DFT results

K2B4N5H (Pnma)
functional: DFT-HSE06
calculated smallest direct gap: 3.40 eV

KNaB2Te2O10 (Pna21)
functional: DFT-HSE06
calculated smallest direct gap: 4.31 eV